Simulation summary

rhombohedral CdHgSeTe (No. 160), neutral Te on the Hg site, simulation box of 28 atoms / HSE (remark: doubtful) / calculated largest gap near E_F: 0.739 eV / calculated E_gap (HOMO-LUMO): 0.739 eV
RhPtLaGe2, slab cut parallel to the (100) plane, ~8 Å thick, indexed on the ordered crystal's axes / HSE / WF: 4.05 eV
rhombohedral V2NbC2(11-20) surface (No. 166), 10.5 Å thick film / HSE / calculated band-gap energy: 0.00 eV
GaAl3P2Sb2 (Cm), (010) surface, 4.1 Å film / TM / ionization potential (IP): 5.47 eV
tetragonal In5NAs4 (No. 82), In-site Cd (next to 4 As), substituted fraction x = 1/20 / HSE / ΔE_sub: 1.24 eV
hexagonal Cu2BaSi(10-10) surface (No. 194), 10.7 Å thick film / LDA / near-Fermi-level density of states (DOS, window half-width ≈ 0.2 eV): 0.377 states/eV per atom
orthorhombic Al2SrS2Se2 (No. 66) / WC / hole effective mass (harmonic mean over directions): 0.710 m₀
orthorhombic CoN2O2I (No. 62), N-site S (site 1 of 2), substituted fraction x = 1/16 / DD-RSH-CAM / net spin magnetisation per cell: 1 Bohr magnetons
CsCl-type ThSe(110) surface, 5.1 Å thick film / r²SCAN / ⟨d_NN⟩: 3.048 Å / distance between the top and bottom atomic planes of the slab: 2.496 Å / minimum distance between any two atoms: 3.048 Å
Ag2ZnF5 (Cmcm), (010) surface, 10.8 Å film / r²SCAN / near-Fermi-level density of states (DOS, window half-width ≈ 0.2 eV): 0.490 states/eV per atom
FeSi-type RuSi (P213), Ni substituting for Si, 1 in 16 / PET-OMat-S+D3(BJ) (machine-learned potential) / ΔE_sub: 2.39 eV
rhombohedral Pt3B2 (No. 167) / r²SCAN / unit cell dimension a: 5.911 Å / cell length c: 12.18 Å / D_calc: 16.41 g/cm^3 / ⟨d_NN⟩: 2.160 Å / average distance between Pt and its 4 nearest neighbours: 2.213 Å